Calculated properties

Crystal	Space group	System	Method	Remark	Result
hydroxyl-covered monoclinic HfO$_{2}$(001) with a bridging OH density of 7.6 × 10¹⁴ cm⁻²	-	surface Hf atom (bonded to 6 O, and to N of the adsorbate; 1.1 Å below the adsorbate-free surface's top heavy atom) beside intact adsorbed aniline, adsorbate coverage of 0.95 per nm²	r2SCAN ΔSCF on r2SCAN+rVV10 geometries	its lab check passed, but had no case like this; its calibration, in a metal, may not carry over; less sure for a transition metal in a compound	core-level Hf 4f7/2 binding energy (from the vacuum level of the adsorbate-free surface, calibrated to one measured line) 21.27 eV
4H-carborundum	-	substitutional Nb impurity at the Si site, 4H polytype, charge 0, spin 1/2, on the quasi-cubic site of Si, about C1 symmetry, nucleus: Si with 4 C at 1.85 to 1.89 Å, 3.11 Å from the atom with the most spin	r2SCAN on HSE06 geometries	not fully relaxed; the isotropic part lacks core polarization	isotropic ²⁹Si hyperfine coupling a -51.8 MHz; axial ²⁹Si hyperfine coupling b (A∥ = a + 2b) -2.10 MHz
Ir_i in amorphous GeSe	-	energetically preferred site of each cell, arithmetic mean over cells	r²SCAN	not checked against measurements; a learned potential made the glass	transition level above valence band (+3/+1) 0.11 eV; transition level above valence band (+1/-1) 0.53 eV
zinc-blende AlAs	F-43m	C on As's site next to interstitial H, charge 0, C3v symmetry, local vibrational mode: the highest of 9, mainly a stretch of C-H	PBEsol at r2SCAN's lattice	-	harmonic wavenumber (64-site cell, one k-point) 2708 cm-1